Calculated properties

Crystal & Symmetry & Theory & Remark & Result \\
\hline
Sn2WO5 & P21/c & r2SCAN+rVV10 & - & highest phonon frequency 945 cm-1; highest longitudinal phonon frequency at gamma 945 cm-1; mean phonon frequency 326 cm-1; Debye temperature of the mean phonon frequency 625 K; widest phonon gap 92 cm-1; zero point energy 60.6 meV/atom \\
Al₂Sb₂Sr & R3̄m, #166 & r2SCAN+rVV10 & may be too low, without LO-TO splitting & highest phonon frequency 411 cm-1 \\
ordered LiTa₀.₂₅Nb₀.₇₅O₃ & R3, #146 & DFT-r2SCAN & - & highest phonon frequency 898 cm-1; mean phonon frequency 374 cm-1; Debye temperature of the mean phonon frequency 718 K; widest phonon gap 162 cm-1; zero point energy 69.6 meV/atom; isochoric specific heat at 298 K 0.554 J/(g K) \\
ordered W₀.₅Mo₀.₅Se₂ & P3̄m1, #164 & r2SCAN+rVV10 & - & highest phonon frequency 355 cm-1; mean phonon frequency 197 cm-1; Debye temperature of the mean phonon frequency 379 K; widest phonon gap 0 cm-1; zero point energy 36.7 meV/atom; isochoric specific heat at 298 K 0.231 J/(g K) \\
AgMnP₂S₆ & C2, #5 & r2SCAN+rVV10 & has imaginary modes; may be too low, without LO-TO splitting & highest phonon frequency 583 cm-1 \\
BaCaP₂Zn & Cmc2₁, #36 & r2SCAN+rVV10 & - & highest phonon frequency 341 cm-1; highest longitudinal phonon frequency at gamma 341 cm-1; mean phonon frequency 171 cm-1; Debye temperature of the mean phonon frequency 328 K; widest phonon gap 0 cm-1; zero point energy 31.8 meV/atom \\
beta-F₃Y & - & DFT-r2SCAN & - & highest phonon frequency 526 cm-1; highest longitudinal phonon frequency at gamma 526 cm-1; mean phonon frequency 274 cm-1; Debye temperature of the mean phonon frequency 526 K; widest phonon gap 0 cm-1; zero point energy 51.0 meV/atom \\
Cu₂SiTe₃ & Cc, #9 & r2SCAN+rVV10 & - & highest phonon frequency 375 cm-1; highest longitudinal phonon frequency at gamma 366 cm-1; mean phonon frequency 154 cm-1; Debye temperature of the mean phonon frequency 295 K; widest phonon gap 79 cm-1; zero point energy 28.6 meV/atom \\